First-principles data

a-TaYO₄ on Si | dielectric-dependent PBE0 (remark: a learned potential made the glass; this method failed its lab check) | calculated energy gap of the insulator: 5.928 eV
In₀.₈₇₅Al₀.₁₂₅As₀.₀₆₂₅P₀.₉₃₇₅/In₀.₅Al₀.₅As₀.₄₃₇₅P₀.₅₆₂₅ heterostructure grown on InP(001) | HSE06 + spin-orbit coupling | CBO (In₀.₅Al₀.₅As₀.₄₃₇₅P₀.₅₆₂₅ relative to In₀.₈₇₅Al₀.₁₂₅As₀.₀₆₂₅P₀.₉₃₇₅): 0.328 eV | VBO (In₀.₈₇₅Al₀.₁₂₅As₀.₀₆₂₅P₀.₉₃₇₅ relative to In₀.₅Al₀.₅As₀.₄₃₇₅P₀.₅₆₂₅): -0.039 eV | calculated band gap of In₀.₈₇₅Al₀.₁₂₅As₀.₀₆₂₅P₀.₉₃₇₅: 1.514 eV | calculated band gap of In₀.₅Al₀.₅As₀.₄₃₇₅P₀.₅₆₂₅: 1.802 eV
Ag(111) on TiO2(001) (anatase structure) | r2SCAN+rVV10 with HSE06 band edges | Schottky barrier to the conduction band: 0.14 eV; vs lab value: Ag on TiO2: Schottky barrier for electrons = 0.9 eV (film, approximate, after annealing at 250 C in air, I-V)
PbS(100) [Fm3̄m] covered by BP(110) [F4̄3m] | r2SCAN+rVV10 with HSE06 band edges | VBO (BP relative to PbS): -0.73 eV